DFT results

Tl3Mg2VF9 (space group P-3m1) | r²SCAN+U | quadrupole coupling size (V): 0.112 MHz | highest NQR line (V): 0.024 MHz